First-principles data

r2SCAN+rVV10 gives a Cl atom (bonded to Ir of the surface; one of 4 alike) of intact adsorbed SnCl4 on pristine Ir(111) (surface coverage 0.98 nm⁻²) (remark: partly dissociated, with a bond stretched by over 18%; at best metastable, as a reacted form is lower) a Cl–Ir bond length to the surface of 2.37 Å and a vertical position with respect to the top non-H surface atom prior to adsorption of 2.4 Å.